r2SCAN+rVV10 run on clean Cu(111), reaction C3H7O* → C3H7* + O* at a full inhibitor layer of isopropanol (bound by iPrOH → C3H7O* + ½ H2; 3.4 per nm²), supercell area of 1.48 nm² (remark: this method missed its lab check on layers' densities and losses; the products may lie far above their lowest places) finished: ΔEr (products adsorbed on the surface) = 1.35 eV
rev-vdW-DF2//r2SCAN+rVV10 run on a-HfO2 (6.7 OH/nm²), reaction [C6H5FN]* + HfCl4 → Cl* + [C6H5FN]HfCl3 at a full inhibitor layer of FC6H4NH2 (bound by FC6H4NH2 + OH* → C6H5NF* + H2O; 3.3 per nm²), less one molecule per cell,, supercell area of 1.19 nm² (remark: not checked against measurements; from a constrained structure, not a true saddle; one patch of a glass that a learned potential made) finished: ETS − E(separated reactants) = -1.00 eV, activation barrier from the adsorbed state = 1.34 eV
r2SCAN+rVV10 run on clean Ru(0001), bis(cyclopentadienyl)nickel adsorbed on a full inhibitor layer of aniline (bound by aniline → C6H6N* + ½ H2; 1.9 per nm²), supercell area of 1.57 nm² finished: shortest hydrogen–ruthenium distance, from the molecule to the surface = 2.75 angstrom, z-position of the precursor Ni relative to the top heavy atom of the undisturbed layer = 2.7 angstrom, net Bader charge of the adsorbed molecule = -0.04 e
transition-state theory on rev-vdW-DF2//r2SCAN+rVV10 run on (2×1)-O/W(110) with 1/2 ML of O at 3-fold sites, reaction Ru(EtCp)2 → C14H17Ru* + H* (by C-H scission, on the surface's metal atoms; Ru(EtCp)2 = bis(ethylcyclopentadienyl)ruthenium) at a full inhibitor layer of butanethiol (bound by BuSH → C4H9S* + ½ H2; 5.3 per nm²), surface cell area 1.70 nm², p = 10 Pa (remark: not checked against measurements; from a constrained structure, not a true saddle; the final products' energy is unknown; with estimated vibrations) finished: log10(net TOF / s⁻¹) at 150 °C, without competing reactions = -76.0, log10(net TOF / s⁻¹) at 250 °C, without competing reactions = -61.7, log10(net TOF / s⁻¹) at 350 °C, without competing reactions = -51.9
transition-state theory on optB88-vdW//r2SCAN+rVV10 run on clean (100)-oriented TiN surface, reaction [C6H5N]H* + ZnEt2 → [C6H5N]ZnEt* + C2H6 (ZnEt2 = diethylzinc) at a full inhibitor layer of aniline (bound by aniline → C6H6N* + ½ H2; 4.5 per nm²), less one molecule per cell,, surface cell area 1.78 nm², p = 10 Pa (remark: not checked against measurements; its electronic state is in doubt; with estimated vibrations) finished: log10(net TOF / s⁻¹) at 150 °C, without competing reactions = -9.4, log10(net TOF / s⁻¹) at 250 °C, without competing reactions = -7.5, log10(net TOF / s⁻¹) at 350 °C, without competing reactions = -6.2
rev-vdW-DF2//r2SCAN+rVV10 run on amorphous SiO2 bearing 4.1 fluorine atoms per square nanometer, reaction F* + MoOCl4 → Cl* + MoOFCl3, supercell area of 1.45 nm² (remark: r2SCAN+rVV10 missed its lab check on barriers; a higher saddle may lie on the way; one patch of a glass that a learned potential made; the slab has a lower form) finished: activation barrier from the adsorbed state = 1.21 eV, ETS − E(separated reactants) = 0.66 eV
transition-state theory on rev-vdW-DF2//r2SCAN+rVV10 run on amorphous Si3N4 with 4.3 NH2 and 4.3 NH per nm², tricarbonyl(trimethylenemethane)ruthenium adsorbed on a full inhibitor layer of phenol (bound by phenol → C6H5O* + H*; 1.7 per nm²), less one molecule per cell,, 1.16 nm² cell (remark: not checked against measurements; one patch of a glass that a learned potential made; the slab has a lower form; with estimated vibrations) finished: kB T² d ln k_des/dT for molecular desorption at 250 °C = 0.54 eV, base-10 logarithm of the rate constant for desorption of the intact molecule in s⁻¹ at 150 °C = 11.1, base-10 logarithm of the rate constant for desorption of the intact molecule in s⁻¹ at 250 °C = 12.4
transition-state theory on HSE06-D3(BJ)//r2SCAN+rVV10 run on Si(110) at 1 ML H coverage (one H on every top-layer Si), reaction MoOCl4 → MoOCl3* + Cl* (opening one of the surface's Si-Si bonds), surface cell area 1.25 nm², p = 10 Pa (remark: r2SCAN+rVV10 missed its lab check on sticking probabilities; a higher saddle may lie on the way; a spin crossing wasn't calculated; a structure isn't fully relaxed; an approximate top, which may be no true saddle; an electron probably moves on adsorption; its electronic state is in doubt; the path runs on past a lower product; the product can fall back, so it assumes a further step that takes 1 s) finished: log10(net TOF / s⁻¹) at 150 °C, without competing reactions = -14.0, log10(net TOF / s⁻¹) at 250 °C, without competing reactions = -13.8, log10(net TOF / s⁻¹) at 350 °C, without competing reactions = -13.6, log10(net TOF / s⁻¹) at 450 °C, without competing reactions = -13.5
transition-state theory on rev-vdW-DF2//r2SCAN+rVV10 run on amorphous TiO2 with 4.1 OH per nm², carrying the product of O-H* + Ru(PhEt)(Et-chd) → O-Ru(PhEt)(Et-chd·H)*, reaction Ru(PhEt)(Et-chd·H)* + H2 → RuH(PhEt)(Et-chd·H)* + H* (with that H on an atom that held the fragment), 1.46 nm² cell, gas at 10 Pa (remark: not checked against measurements; a lower path may exist; one patch of a glass that a learned potential made; the precursor's own reaction is doubtful; with estimated vibrations) finished: Arrhenius activation energy of the reaction from the adsorbed state at 250 °C = 1.25 eV, log10 of the one-way (forward) rate per site in s⁻¹ at 250 °C, with no reverse reaction = -7.8